Computed values

strontium hafnate [Cmcm], biaxially strained by -1.5% in the (010) plane
functional: r²SCAN
total (electronic + ionic) dielectric constant: 29.7
experimental value: unstrained SrHfO3 (Pnma): static permittivity = 19 (approximate value)